Compound	Symmetry	Case	Theory	Remark	Result
LuAP (LuAP)	-	magnesium in an interstitial position (Mgᵢ)	r2SCAN, against HSE06's band edges	-	defect's donor level, below the conduction-band bottom 1.07 eV; defect's acceptor level, above the valence-band top 6.89 eV; defect's deepest level, from the nearer band edge 1.83 eV
Y₃Ga₅O₁₂ (yttrium gallium garnet)	Ia3̄d	fluorine in an interstitial position (Fᵢ)	r2SCAN, against HSE06's band edges	-	defect's donor level, below the conduction-band bottom 3.03 eV; defect's acceptor level, above the valence-band top 2.32 eV; defect's deepest level, from the nearer band edge 2.32 eV
thallium silver sulfide TlAgS	Pnma	hydrogen in an interstitial position (Hᵢ)	a hydrogen-like model (on r2SCAN's band mass)	a hydrogen-like estimate	defect's donor level, below the conduction-band bottom 0.01 eV; defect's deepest level, from the nearer band edge 0.01 eV
Hg₂CdTe₂Se	Cmc2₁	fluorine in an interstitial position (Fᵢ)	r2SCAN+rVV10, against HSE06's band edges	-	defect's donor level, below the conduction-band bottom 0.36 eV; defect's acceptor level, above the valence-band top 0.12 eV; defect's deepest level, from the nearer band edge 0.12 eV
Y4C7	P21/c	interstitial Li	a hydrogen-like model (on r2SCAN's band mass)	a hydrogen-like estimate	defect's donor level, below the conduction-band bottom 0.00 eV; defect's deepest level, from the nearer band edge 0.00 eV
silver mercury aluminum sulfide AgHg₂AlS₄	I4̄2m	lithium in an interstitial position (Liᵢ)	a hydrogen-like model (on r2SCAN's band mass)	a hydrogen-like estimate	defect's donor level, below the conduction-band bottom 0.01 eV; defect's deepest level, from the nearer band edge 0.01 eV
silver zinc indium sulfide Ag₂ZnIn₂S₅	Cm	carbon in an interstitial position (Cᵢ)	r2SCAN, against HSE06's band edges	-	defect's donor level, below the conduction-band bottom 1.16 eV; defect's deepest level, from the nearer band edge 0.09 eV
InGa2AlO6	C2/c	interstitial N	r2SCAN, against HSE06's band edges	-	defect's donor level, below the conduction-band bottom 2.16 eV; defect's acceptor level, above the valence-band top 2.33 eV; defect's deepest level, from the nearer band edge 1.68 eV
ordered ZnSn₀.₅Si₀.₅N₂	Pmn2₁	vanadium-for-tin substitution	r2SCAN, against HSE06's band edges	-	defect's donor level, below the conduction-band bottom 0.87 eV; defect's deepest level, from the nearer band edge 0.87 eV
copper molybdenum oxide Cu₄Mo₅O₁₇	P1̄	arsenic-for-oxygen substitution (As_{O})	r2SCAN, against HSE06's band edges	-	defect's donor level, below the conduction-band bottom 0.70 eV; defect's acceptor level, above the valence-band top 1.48 eV; defect's deepest level, from the nearer band edge 0.70 eV
low-pressure magnesium boron nitride	-	hydrogen in an interstitial position (Hᵢ)	r2SCAN, against HSE06's band edges	-	defect's donor level, below the conduction-band bottom 0.36 eV; defect's acceptor level, above the valence-band top 2.17 eV; defect's deepest level, from the nearer band edge 0.36 eV; formation energy of interstitial H⁺ at the valence-band top, from H2 gas -0.96 eV
yttrium hafnium oxide Y₂HfO₅	Cmcm	beryllium in an interstitial position (Beᵢ)	r2SCAN, against HSE06's band edges	-	defect's donor level, below the conduction-band bottom 0.70 eV; defect's acceptor level, above the valence-band top 5.46 eV; defect's deepest level, from the nearer band edge 0.98 eV
lead magnesium oxide Pb₂MgO₅	Cmcm	copper-for-magnesium substitution (Cu_{Mg})	r2SCAN, against HSE06's band edges	-	defect's donor level, below the conduction-band bottom 0.10 eV; defect's deepest level, from the nearer band edge 0.61 eV
thoreaulite (SnTa₂O₆)	-	nitrogen in an interstitial position (Nᵢ)	r2SCAN, against HSE06's band edges	-	defect's donor level, below the conduction-band bottom 2.09 eV; defect's acceptor level, above the valence-band top 1.10 eV; defect's deepest level, from the nearer band edge 1.48 eV
NbSe₂Cl₂	P1̄	tin-for-niobium substitution (Sn_{Nb})	r2SCAN+rVV10, against HSE06's band edges	-	defect's donor level, below the conduction-band bottom 1.36 eV; defect's acceptor level, above the valence-band top 1.17 eV; defect's deepest level, from the nearer band edge 0.71 eV
MgSnAsP	I2₁2₁2₁	germanium-for-arsenic substitution (Ge_{As})	r2SCAN+rVV10, against HSE06's band edges	-	defect's donor level, below the conduction-band bottom 1.58 eV; defect's acceptor level, above the valence-band top 0.79 eV; defect's deepest level, from the nearer band edge 0.79 eV
ordered Mg₀.₅Hg₀.₅SiP₂	I4̄	sodium in an interstitial position (Naᵢ)	r2SCAN, against HSE06's band edges	-	defect's donor level, below the conduction-band bottom 0.11 eV; defect's acceptor level, above the valence-band top 2.09 eV; defect's deepest level, from the nearer band edge 0.11 eV
ZrO2	Pca21	interstitial Be	r2SCAN, against HSE06's band edges	-	defect's donor level, below the conduction-band bottom 0.66 eV; defect's acceptor level, above the valence-band top 4.83 eV; defect's deepest level, from the nearer band edge 1.21 eV
strontium hafnium oxide Sr₄HfO₆	R3̄c	selenium in an interstitial position (Seᵢ)	r2SCAN, against HSE06's band edges	-	defect's donor level, below the conduction-band bottom 3.66 eV; defect's acceptor level, above the valence-band top 3.73 eV; defect's deepest level, from the nearer band edge 1.71 eV
zinc blende aluminum phosphide	F4̄3m	native phosphorus interstitial (Pᵢ)	r2SCAN, against HSE06's band edges	-	defect's donor level, below the conduction-band bottom 0.98 eV; defect's acceptor level, above the valence-band top 1.45 eV; defect's deepest level, from the nearer band edge 0.98 eV
Ag2HgSiTe4	I-42m	interstitial Cl	a hydrogen-like model (on r2SCAN's band mass)	a hydrogen-like estimate	defect's donor level, below the conduction-band bottom 0.00 eV; defect's deepest level, from the nearer band edge 0.00 eV
zinc silicate-IV	-	bismuth-for-silicon substitution (Bi_{Si})	r2SCAN, against HSE06's band edges	-	defect's donor level, below the conduction-band bottom 2.65 eV; defect's acceptor level, above the valence-band top 2.70 eV; defect's deepest level, from the nearer band edge 2.00 eV
PdSe2	C2/c	interstitial Ni	r2SCAN, against HSE06's band edges	-	defect's donor level, below the conduction-band bottom 0.18 eV; defect's deepest level, from the nearer band edge 0.18 eV
ordered Ge₀.₇₅Si₀.₂₅	P4̄m2	rhodium-for-silicon substitution (Rh_{Si})	r2SCAN, against HSE06's band edges	-	defect's donor level, below the conduction-band bottom 0.61 eV; defect's acceptor level, above the valence-band top 0.66 eV; defect's deepest level, from the nearer band edge 0.30 eV
BaMgO2	P3121	interstitial Mn	r2SCAN, against HSE06's band edges	-	defect's donor level, below the conduction-band bottom 0.69 eV; defect's deepest level, from the nearer band edge 1.68 eV
MgB₇ (magnesium heptaboride)	Imma	chlorine in an interstitial position (Clᵢ)	a hydrogen-like model (on r2SCAN's band mass)	a hydrogen-like estimate	defect's donor level, below the conduction-band bottom 0.01 eV; defect's deepest level, from the nearer band edge 0.01 eV
magnesium beryllium tin phosphide MgBeSn₂P₄	I4̄	aluminum in an interstitial position (Alᵢ)	r2SCAN, against HSE06's band edges	-	defect's donor level, below the conduction-band bottom 0.66 eV; defect's acceptor level, above the valence-band top 1.38 eV; defect's deepest level, from the nearer band edge 0.74 eV
M'-YTaO4	P2/c	W on Ta's site	r2SCAN, against HSE06's band edges	-	defect's donor level, below the conduction-band bottom 1.83 eV; defect's acceptor level, above the valence-band top 4.72 eV; defect's deepest level, from the nearer band edge 1.83 eV; peak of the defect's emission 2.99 eV; defect's classical barrier to capture 2.63 eV
Bi₄O₄Se₃	Amm2	phosphorus-for-selenium substitution (P_{Se})	r2SCAN, against HSE06's band edges	-	defect's donor level, below the conduction-band bottom 0.81 eV; defect's acceptor level, above the valence-band top 0.42 eV; defect's deepest level, from the nearer band edge 0.42 eV
Mg3Se2S	Cc	Au on Mg's site	r2SCAN+rVV10, against HSE06's band edges	-	defect's donor level, below the conduction-band bottom 3.12 eV; defect's acceptor level, above the valence-band top 1.59 eV; defect's deepest level, from the nearer band edge 1.59 eV
pseudowollastonite-type strontium germanate	C2/c	aluminum in an interstitial position (Alᵢ)	a hydrogen-like model (on r2SCAN's band mass)	a hydrogen-like estimate	defect's donor level, below the conduction-band bottom 0.10 eV
β-iron tetraphosphide	-	nickel in an interstitial position (Niᵢ)	r2SCAN, against HSE06's band edges	-	defect's donor level, below the conduction-band bottom 1.40 eV; defect's deepest level, from the nearer band edge 0.33 eV